First-principles data

InP, interstitial nitrogen (N<sub>i</sub>) by DD-RSH-CAM => nearest-neighbour N–P distance, charge state +1 1.68 Å, nearest-neighbour N–P distance, charge state 0 1.62 Å